At the HSE06 level, Pb4Cd2Se3STe2 (space group Cm) (remark: doubtful: it includes the strain energy of another functional's geometry) shows an energy relative to the composition-weighted average of Pb2CdSe2Te and Pb2CdS2Te in their P3m1 forms of 3.134 meV/atom.